DFT results

SevenNet-l3i5 (machine-learned potential) gives Ba2Bi2O7 (#74) a lowest optical phonon at the zone centre (negative if imaginary) of 36.14 cm⁻¹.